Simulation summary

ordered W0.25Mo0.75S0.75Se1.25 (P3m1), +1.5% shear strain between [0001] and [1-100]
functional: PET-MAD-S 1.6+D3(BJ) (machine-learned potential)
total energy per atom referenced to zero strain: 0.203 meV/atom
shearing stress: 0.236 GPa

Li9Ge4 (P63/mmc), +2.4% uniaxial strain along [0001]
functional: PET-MAD-S 1.6 (machine-learned potential)
total energy per atom referenced to zero strain: 2.829 meV/atom
longitudinal stress in uniaxial tension (+) or compression (−): 2.327 GPa

C, nanosheet, -1.5% biaxial strain in its plane
functional: PBEsol
remark: doubtful
total energy per atom referenced to zero strain: 16.32 meV/atom

Ge5Si (Imm2), +0.5% biaxial strain in the (001) plane
functional: Tersoff (force field)
total energy per atom referenced to zero strain: 0.527 meV/atom
average in-plane normal stress (+ tensile, − compressive): 0.758 GPa

MoTiSe4 (P-6m2), +1% uniaxial strain along [0001]
functional: PBE+D3(BJ)
total energy per atom referenced to zero strain: 0.172 meV/atom
longitudinal stress in uniaxial tension (+) or compression (−): 0.516 GPa

In2Mg5 (C2/m), +1% biaxial strain in the (100) plane
functional: PET-MAD-S 1.6 (machine-learned potential)
remark: doubtful
total energy per atom referenced to zero strain: 1.102 meV/atom
average in-plane normal stress (+ tensile, − compressive): 0.772 GPa

Ti3Sr2BaO9 (P-3m1), +2% biaxial strain in the (0001) plane, other dimensions held
functional: rigid-ion Morse (force field)
total energy per atom referenced to zero strain: 12.16 meV/atom
average in-plane normal stress (+ tensile, − compressive): 7.529 GPa

Mo2Ti5C3N4 (Imm2), -1.5% biaxial strain in the (100) plane
functional: PET-OMAD-S (machine-learned potential)
total energy per atom referenced to zero strain: 7.714 meV/atom
average in-plane normal stress (+ tensile, − compressive): -8.706 GPa